Simulation summary

DFT-PBEsol gives orthorhombic Sc$_{2}$AgZn (Pmma) (+0.5% (001) biaxial strain) an electronic DOS in a window of about ±0.2 eV centered on the Fermi energy of 0.862 states/eV per atom, a total energy per atom referenced to zero strain of 0.461 meV per atom and a mean in-plane normal stress in the tension-positive convention of 0.689 GPa.
DFT (r2SCAN) gives monoclinic CuBS$_{2}$ (P2$_{1}$) (+1.5% strain along [001], no Poisson relaxation) a m$_{e}$* of 0.89 m_e.
hybrid DFT (HSE06) gives tetragonal Y$_{2}$SiWO$_{8}$ (I$\bar{4}$) a calculated E$_{gap}$ of 4.42 eV.
PET-OMat-S (machine-learned potential) predicts that rhombohedral MgCd$_{4}$S$_{3}$Te$_{2}$ (R3m) has an arithmetic mean of the Voigt and Reuss shear moduli of 14.61 GPa, an E$_{Hill}$ of 39.38 GPa, a stiffness matrix element C11 of 64.20 GPa, a stiffness matrix element C12 of 34.42 GPa, a stiffness matrix element C13 of 29.12 GPa and a stiffness matrix element C33 of 74.96 GPa.
MACE-MPA-0 (machine-learned potential) predicts that orthorhombic Cu$_{2}$CdSnSeTe$_{3}$ (Aem2) has a compression modulus of 42 GPa.
DFT (r2SCAN) gives tetragonal GePbC (I4$_{1}$md) a formation energy from the elements of 0.93 eV atom⁻¹.
GLLB-SC gives Ca2CN2H2 (P-3m1) a calculated E$_{gap}$ of 5.81 eV.
DFT-PBEsol predicts that monoclinic Ag$_{2}$HgPbS$_{2}$Te$_{2}$ (C2) (uniaxially strained by +1% along [010]) has a volume of 28.8 Å³ per atom.
DFT (r2SCAN) gives monoclinic Cu$_{3}$AgCd$_{2}$Si$_{2}$S$_{4}$Te$_{4}$ (C2) a volume of 24.1 Å³ per atom.
DFT (r2SCAN) gives cubic Li$_{3}$GaN$_{2}$ (Ia$\bar{3}$) a lattice parameter a of 9.559 Å, a crystallographic density D$_{x}$ of 3.607 g/cm³, an average nearest-neighbor distance ⟨d$_{NN}$⟩ of 2.016 Å, a shortest bond length from Li to its first coordination sphere of 2.060 Å and a maximum distance from Li to its first-shell neighbors of 2.528 Å. As measured, it has a = 9.605 Å and a density of 3.35 g/cm³ (cubic, experimental, not X-ray density).
DFT-PBEsol gives NiAgGa4 (P4/mmm) (-1% uniaxial strain along [001]) (remark: doubtful) a total energy per atom referenced to zero strain of 0.236 meV per atom.
PET-MAD-S 1.6 (machine-learned potential) predicts that triclinic Al$_{3}$GaP$_{4}$S$_{12}$Se$_{4}$ (P1) (+0.5% (001) biaxial strain) has a volume of 24.1 Å³ per atom.
ωB97X predicts that rhombohedral GdTlS$_{2}$ (R$\bar{3}$m) has a calculated E$_{gap}$ of 6.17 eV.
DFT (r2SCAN) gives orthorhombic Mn$_{2}$Fe$_{3}$Pt$_{2}$Pd (Pmm2) (remark: not the ground state; doubtful: it relaxed to a cell whose proportions differ from the given one's by over 8%) a net magnetization of 2.30 Bohr magnetons per atom.
PBEsol+DMFT predicts that B11 TiAg (P4/nmm) (uniaxially strained by -1.6% along [110]) has a maximum PM-phase persistent d-shell moment of 0.082 μ_B, a largest unscreened (instantaneous) d-shell local moment of 1.673 μ_B and a quasiparticle mass enhancement of 1.134.
hybrid DFT (HSE06) predicts that trigonal Mg$_{2}$SiO$_{4}$ (P$\bar{3}$m1) has a calculated lowest direct band-gap energy E$_{dir}$ of 6.595 eV. When Mg2SiO4 (forsterite, Pnma) is measured, the band gap is 8.7 eV (300 K, normal-incidence specular reflectance).